DFT results

With PBEsol, we obtain for HfSi₃Ge₃C₇ (Cm) an excess enthalpy over a mechanical mixture of Imm2 HfSi₆C₇ and Imm2 HfGe₆C₇ of 3.504 meV per atom.